{"compound": "ScB5N6", "space_group": "P3m1", "method": "SevenNet-l3i5 (machine-learned potential)", "mean atomic volume [Å³/atom]": 6.9}
{"compound": "TaW2Ti", "space_group": "Pmmm", "system": "on the lattice of TaW2Mo", "method": "GGA-PBEsol", "avg. NN distance rNN [Å]": 2.744, "average of the 8 shortest interatomic distances from the Ti site [Å]": 2.750}